DFT results

With optB88-vdW, we obtain for Sn$_4$Fe in P4/mcc, no. 124 (+1.5% biaxial strain in the (001) plane) a DOS near E$_F$ (about ±0.2 eV) of 0.433 states/eV per atom. With r2SCAN meta-GGA, we obtain for Ga$_5$In$_2$P$_6$Sb in R3m, no. 160 (+2.25% biaxial strain in the (0001) plane) a cell volume per atom of 23.7 Å³/atom.